## gaseous Ge(NMe2)⁻, triplet, anion of: (dimethylamido)germanium
B2GP-PLYP-D3(BJ)//ωB97X-D3(BJ) results
remark: the singlet is spin-contaminated, so the true gap may differ much; a ground state's spin is unsure
electronic energy difference (singlet minus triplet): 0.16 eV